Simulation summary

The (101̄0) surface of hexagonal RbC₈ (P6/mmm, #191) (4.3 Å film) was studied in DFT-PBE, where its work function φ equals 4.24 eV.
Within DFT-r2SCAN, the (110) surface of half-Heusler YAuSn (11.7 Å film) is found to have a work function φ of 3.92 eV.